We ran r²SCAN on GaAlSb2 (space group P2/m) and found that its mean bond length between the Sb site and its 4 nearest neighbours is 2.721 Å.